Crystal  System  Method  Quadrupole coupling constant C_Q(²⁷Al) [MHz]  Spin-up minus spin-down electron count in the atom's Voronoi cell [electrons]
α-Al₂O₃  Rh_{Al} center, charge +1, spin 1/2, about C1 symmetry, nucleus: Al with 6 O at 1.83 to 2.01 Å, 2.84 Å from the atom with the most spin  DD-PBE0 on HSE06 geometries  -2.58  0.001